When SiMe3(OMe) adsorbed on W(110), with half a layer of O in threefold hollows (2×1) (adsorbed as the whole molecule, 0.88 per square nanometre) is calculated with rev-vdW-DF2 (remark: at best metastable, as a reacted form is lower in r2SCAN+rVV10), the shortest bond from adsorbate O to surface W is 2.53 Å.